Simulation summary

Ga2PSb (space group Cm), (010) surface, 10.2 Å film by DFT-PBEsol -> electron affinity 4.23 eV
MgBe$_{2}$Se$_{3}$ (010) (space group Cc, no. 9), thickness t = 5.8 Å by HSEsol -> electron affinity 3.01 eV
NiMoO$_{4}$ (nickel(II) molybdate) (space group Cmcm, no. 63), (110) face, thickness t = 14.1 Å by optB88-vdW (remark: doubtful) -> electron affinity 4.98 eV
In$_{2}$Al$_{3}$Sb$_{5}$ (100) (space group I-4m2, no. 119), thickness t = 4.5 Å by AM05 -> electron affinity 3.44 eV